First-principles data

formula & symmetry & method & result \\
\hline
Au2SnMoS6 & P1 & r2SCAN+rVV10 & calculated energy band gap 0.80 eV \\
Ti2GeO2 & C2/m & r2SCAN & D$_{calc}$ 5.36 g cm⁻³; energy above the convex hull of competing phases 113 meV/atom; atomization energy per atom 5.97 eV per atom; density of states at the Fermi energy 0.45 per eV per atom \\
Mn$_5$Zn$_3$O$_8$ & Pmc2$_1$, orthorhombic & r2SCAN+U & K$_0$ 129 GPa \\
V$_4$Zn$_2$O$_9$ & P$\bar{1}$, triclinic & r2SCAN+U & calculated smallest direct band-gap energy E$_g$,dir 0.19 eV \\
NaFe21O32 & C2 & r2SCAN+U & heat of formation -1.69 eV per atom \\
Bi$_4$Sn$_2$Cu$_2$Sr & P1, triclinic & r2SCAN & mean atomic volume 30.0 A^3/atom \\
ZnGe$_2$Sb$_2$ & C2/m, monoclinic & r2SCAN+rVV10 & magnetic moment 0.00 μB per atom \\
RuFeMnO$_6$ & Pmn2$_1$, orthorhombic & r2SCAN+U & mean atomic volume 10.1 A^3/atom \\
LaScHfO5 & Pna21 & r2SCAN & calculated energy band gap 3.71 eV \\
MnAg$_2$CO$_2$F$_5$ & P$\bar{1}$, triclinic & r2SCANh & highest magnetic moment on any atom 3.25 μB; saturation magnetisation μ_0M_s 0.00 T; energy change from FM to the most stable non-FM ordering -31 meV per magnetic atom \\
Sr$_2$Sb & I4/mmm, tetragonal & r2SCAN+rVV10 & D$_{calc}$ 4.43 g cm⁻³; energy above the convex hull of competing phases 30 meV/atom; atomization energy per atom 3.29 eV per atom; density of states at the Fermi energy 0.27 per eV per atom \\
ScYO$_2$ & R$\bar{3}$m, rhombohedral & r2SCAN & mean atomic volume 15.6 A^3/atom \\
Mo2AlGe3 & P1 & r2SCAN & K$_0$ 178 GPa \\
Ti$_3$N & Cmmm, orthorhombic & r2SCAN & heat of formation -1.07 eV per atom \\
RuCu$_2$O$_5$ & P1, triclinic & r2SCAN & magnetic moment 0.12 μB per atom \\
Ca2Bi2(PO4)3Cl & P1 & r2SCAN+rVV10 & K$_0$ 65 GPa \\